According to DFT-r2SCAN, the neutral Na self-interstitial in F6MoNa2 in P-31m (27-atom supercell, elemental reference states) has a formation energy of -2.2 eV.